DFT results

r²SCAN, Reuss's bound at 300 K predicts that Ni2MgGe (space group Fm-3m, no. 225) has a B_R (300 K, r2SCAN) of 132.1 GPa. Boltzmann equation in r²SCAN+rVV10, with Pt's mass set to 55.9 gives PtCuO2 (space group Pmna, no. 53) (temperature: 300, mass of: Pt, mass: 55.9) a mean relative phonon linewidth at 300 K (BTE, r2SCAN, one element's mass changed) of 0.61 %, a wave-like tunneling fraction of the lattice thermal conductivity at 300 K from the Boltzmann transport equation in r2SCAN with the mass of one element altered of 0.40 %, a Γ_4ph/Γ_total of heat-carrying phonons at 300 K (r2SCAN, BTE, mass of one element changed) of 11.8 % and a phonon mean free path at 50% cumulative lattice thermal conductivity at 300 K (BTE, r2SCAN, one element's mass changed) of 144.5 nm. r²SCAN predicts that Ta2Mn3O8 (space group I41/a, no. 88) has a maximum on-site magnetic moment of 4.21 μB, a saturation magnetisation μ_0M_s of 0.00 T and a ferromagnetic stabilization energy relative to the lowest competing magnetic order of -36 meV per magnetic atom. r²SCAN predicts that BiSc3As2 (space group P-3m1, no. 164) has a mass density of 6.07 g cm⁻³, a formation energy ΔE_cp relative to the most competing phases of 22 meV atom⁻¹, an energy of cohesion of 4.67 eV per atom and a Fermi-level density of states of 0.27 per eV per atom. r²SCAN+rVV10 predicts that Zn2Sn2Sb3As (space group C2) has a largest eigenvalue of κ_lat (r2SCAN, phonon BTE, T = 300 K) of 11.06 W m-1 K-1. r²SCAN+rVV10 gives SiAsPS6 (space group Cc, no. 9) a formation energy from the elements of -0.32 eV per atom. r²SCAN predicts that AlBS3 (space group Cmc21, no. 36) has a magnetic moment of 0.00 μB per atom. r²SCAN predicts that a (031) slab of monazite-type yttrium(III) phosphate has a surface formation energy of 0.81 J/m².